DFT results

compound  method  remark  result  measured
junction between InP and GaSb0.6875P0.3125 on a (001) InP substrate  HSE06+SOC  -  hole barrier from the first layer into the second -0.883 eV; calculated first layer's gap 1.384 eV  -
Pca21 HfO2(100)/Fd-3m C(100) stack  r2SCAN+rVV10 with HSE06 band edges  -  valence offset (film less substrate) -3.48 eV; conduction offset (film less substrate) -2.74 eV  the interface of C with HfO2: valence band offset 2.6 eV (C's edge is the higher, 120 C ALD film on H-terminated diamond), conduction band offset 2.7 eV (in size, 120 C ALD film on H-terminated diamond)
Fm-3m Co2FeAl(100)/Fm-3m YSb(100)  r2SCAN+rVV10  -  work of separation 2.09 J/m²; shortest distance across 2.47 Å; contact potential 0.08 eV  -
ScGa2 on diamond(001)  r2SCAN with HSE06 band edges  this method failed its lab check  electron barrier 4.10 eV; hole barrier 1.20 eV  -
Fd-3m La2Zr2O7(110)/I-42d ZnSnSb2(110) stack  r2SCAN+rVV10 with HSE06 band edges  -  valence offset (film less substrate) -3.57 eV; conduction offset (film less substrate) 1.62 eV  -
P6/mmm NdGa2(0001)/P-6m2 InSe(0001)  r2SCAN+rVV10  this method failed a lab check: work of separation  work of separation 2.36 J/m²  -
Pnma LaYO3(001) on F-43m HoNiSb(110)  r2SCAN+rVV10 with HSE06 band edges  4f levels left out  valence offset (film less substrate) -3.97 eV; conduction offset (film less substrate) 1.97 eV  -
F-43m ZnTe(100) on I-42d MgGeAs2(001)  r2SCAN+rVV10 with dielectric-dependent hybrid r2SCAN band edges  not checked against measurements  valence offset (film less substrate) 0.31 eV; conduction offset (film less substrate) 0.92 eV  -
TiAl2/F-terminated diamond(001)  r2SCAN with HSE06 band edges  this method failed its lab check  electron barrier 1.28 eV; hole barrier 4.02 eV  -
P-3m1 ZrS2(0001) on R-3c IrF3(0001)  r2SCAN+rVV10 with HSE06 band edges  -  valence offset (film less substrate) -0.37 eV; conduction offset (film less substrate) -1.93 eV  -
Fm-3m Co2FeAl(110) on Fd-3m MgAl2O4(110)  r2SCAN+rVV10 with HSE06 band edges  this method failed a lab check: a barrier's change between two metals on one substrate  electron barrier 3.34 eV; hole barrier 3.93 eV  -
NaNb0.75Sb0.25O3/K0.5Ag0.5NbO3 on K0.5Ag0.5NbO3(001)  a dielectric-dependent hybrid+SOC  -  hole barrier from the first layer into the second -0.428 eV; calculated first layer's gap 3.437 eV; calculated second layer's gap 2.731 eV  -
Fm-3m CrN(100)/Fm-3m CaTe(100) stack  r2SCAN+rVV10 with HSE06 band edges  -  valence offset (film less substrate) 0.17 eV; conduction offset (film less substrate) -0.24 eV  -
Mn in W at 400 K  r2SCAN  -  free energy of segregation to grain boundaries -0.735 eV; segregation energy at the deepest site -1.089 eV; volume added per dissolved atom -2.238 Å³  -
Pb(001) on top of Ti-ended Ti2GaC(0001) (211 MAX type)  r2SCAN+rVV10  -  work of separation 2.57 J/m²; work of adhesion (at most twice the metal's surface energy) 0.93 J/m²; contact angle 0 degrees; spacing 2.38 Å  -
amorphous Ta2Zr2O9 on InAlAs2  r2SCAN with hybrid band edges  a learned potential made the glass; this method failed its lab check  electron barrier 1.15 eV; hole barrier 3.04 eV  -
P-4m2 InGaP2(100) [zincblende (110)]/P21/m TiS3(001)  r2SCAN+rVV10  -  work of separation 0.29 J/m²; shortest distance across 3.15 Å; interface dipole 0.12 eV  -
P63mc AlN(10-10) on Fm-3m HfN(100)  r2SCAN+rVV10  an idealized interface; this method failed its lab check  inverse interface capacitance with frozen ions -0.5 m²/F; added equivalent oxide thickness with frozen ions -0.2 Å  -
I4/mmm Gd2BiO2(001)/R-3m CuGaO2(01-12)  r2SCAN+rVV10  -  shortest distance across 2.37 Å; interface dipole 0.64 eV  -
P-4m2 Si3Ge(112) [diamond structure (110)]/F-43m CuBr(110) stack  r2SCAN+rVV10  this method missed its lab check  valence offset (film less substrate) -0.15 eV; conduction offset (film less substrate) -0.56 eV  -
P4/nmm SnO(001) on Pnnm RuP2(101)  r2SCAN+rVV10 with HSE06 band edges  -  valence offset (film less substrate) 0.08 eV; conduction offset (film less substrate) -0.72 eV  -
largely disordered Sr3V electrode on HfO2, interfacial oxygen 2 nm⁻²  r2SCAN  a learned potential made the glass; this method failed its lab check  effective work function 3.377 eV  -
junction between KSb0.5Ta0.5O3 and KTaO3 on a (001) AgNbO3 substrate  a dielectric-dependent hybrid+SOC  -  hole barrier from the first layer into the second -0.357 eV; calculated first layer's gap 5.353 eV; calculated second layer's gap 3.830 eV  -
Cmce LaOS(111)/Pnma BaSi2O5(100)  r2SCAN+rVV10  -  work of separation 0.64 J/m²; shortest distance across 2.47 Å; interface dipole 1.13 eV  -
Pm-3m Ni3Si(100)/Fm-3m NbN(100)  r2SCAN+rVV10  -  work of separation 3.42 J/m²; shortest distance across 2.02 Å; contact potential 2.05 eV  -
C2/m MgV2O6(001)/P42/m PdS(110) stack  r2SCAN+rVV10 with HSE06 band edges  -  valence offset (film less substrate) -1.02 eV; conduction offset (film less substrate) 2.08 eV  -
P21/c Pd7Se2(001) on Fd-3m Ge(110)  r2SCAN+rVV10 with HSE06 band edges  this method failed a lab check: a barrier's change between two metals on one substrate  electron barrier 0.71 eV; hole barrier -0.04 eV  -
I4/mmm Ca2ZnN2(001)/Fd-3m MgAl2O4(100)  r2SCAN+rVV10  -  shortest distance across 1.80 Å  -
crystalline Ru3Nb electrode on Al2O3, interfacial oxygen 7 nm⁻²  r2SCAN  a learned potential made the glass  work function of the parted electrode 5.315 eV; unrelaxed work of separation 1.961 J/m²  -
I41/amd Sn(110) on Pnma GeSe(100)  r2SCAN+rVV10 with HSE06 band edges  this method failed a lab check: a barrier's change between two metals on one substrate  electron barrier 0.77 eV; hole barrier 0.56 eV  -
monolayer InSe on Rh(110)  r2SCAN+rVV10 with HSE06 band edges  the sheet didn't stay whole; this method failed a lab check: a barrier's change between two contacts, against spectra  electron barrier 0.783 eV; hole barrier 1.629 eV  -
La(001) on top of GaN(11−20) (wurtzite type)  r2SCAN+rVV10 with HSE06 band edges  -  electron barrier 1.32 eV  -